crystal; symmetry; system; method; remark; result
In2B2NAs3; Amm2, no. 38; pressurized to 6 GPa; r2SCAN+D4; doubtful; density of states within about 0.2 eV of the Fermi energy 0.406 states/eV per atom
C48H20Cl4; P-1, no. 2; -; r2SCAN+D3(BJ); without LO-TO splitting; maximum zone-center phonon frequency (no LO-TO splitting) 3257 cm^-1
Zr2HfS3Se3; R3, no. 146; -1.5% uniaxial deformation along [11-20], cell otherwise fixed; rev-vdW-DF2; doubtful; electron effective mass m* 0.48 mₑ
MnAu3NaTe4; P-43m, no. 215; -; r2SCAN; -; volume per atom 30.2 Å^3/atom